First-principles data

HSE06 (partly with r2SCAN force constants) + T-matrix and Boltzmann transport predicts that the point defect Te_Ge in Ge (BTE-RTA at 300 K, neutral defect density of 1e20 cm^-3) (remark: the same calculation in r2SCAN missed its lab check; from a small supercell, whose images affect the defect strongly; the force constants are rough) has a frequency below which phonons carry 50% of the heat of 0.98 THz and a mean free path below which phonons carry 50% of the heat of 900 nm. r2SCAN + T-matrix and Boltzmann transport gives the point defect Co_Ga in gallium antimonide GaSb (defect charge -1, spin moment 3 μB, concentration 1·10²⁰ cm⁻³, RTA solution at T = 300 K, neglecting scattering by free electrons and holes) (remark: this method missed its lab check on dopants that give free carriers; the defect's scattering is probably a little low; leaves out scattering by the defect's spin or reorientation) a frequency below which phonons carry 50% of the heat of 1.1 THz and a mean free path below which phonons carry 50% of the heat of 520 nm. r2SCAN + T-matrix and Boltzmann transport predicts that the point defect As_Si in beta-Si3N4 in P63/m, hexagonal (RTA at 300 K, 1×10²⁰ cm⁻³ defects in the -3 charge state, As displaced on relaxation into an interstitial–vacancy-like pair, without phonon–carrier scattering) (remark: this method missed its lab check on dopants that give free carriers; the defect's scattering is probably a little low; this method makes the pure crystal's conductivity far too high) has a frequency below which phonons carry 50% of the heat of 2.5 THz and a mean free path below which phonons carry 50% of the heat of 390 nm. HSE06 (partly with r2SCAN force constants) + T-matrix and Boltzmann transport gives the point defect S_As in cubic BAs in F-43m, cubic (neutral charge state, 1 unpaired electron, defect concentration 1 × 10²⁰ cm⁻³, T = 300 K, RTA) (remark: the same calculation in r2SCAN missed its lab check; leaves out scattering by the defect's spin or reorientation; from a small supercell, whose images affect the defect strongly; the force constants are rough) a frequency below which phonons carry 50% of the heat of 3.2 THz and a mean free path below which phonons carry 50% of the heat of 250 nm.